DFT results

Formula; Space group; Case; Method; Result
LiNbSiO5; P21/c; -; HSE; theoretical band gap E_g 5.03 eV
B2 Ta1 V1; Cmcm, #63; dilute Cu solute; r²SCAN; "copper heat of solution 2.07 eV; Cu solution enthalpy at saturation 2.07 eV; relaxation volume of the Cu solute 0.0 Å³; enthalpy of solution at saturation relative to that from the pure element 0.00 eV"
ZnAl3SnAs5; C222; -; HSE; theoretical band gap E_g 1.20 eV
LiTi3O4; I4/mmm; -; r²SCAN; "volumetric mass density 4.85 g cm⁻³; signed distance to the hull of all other phases (positive above) 98 meV/atom; energy of cohesion 6.11 eV/atom; density of states at the Fermi level 0.36 per eV per atom"